With HSE12s, we obtain for the (10-10) facet of ZnRh<sub>4</sub>Hf<sub>2</sub>Sc (R-3m) (t<sub>film</sub> = 3.9 Å) an electron work function of 3.72 eV.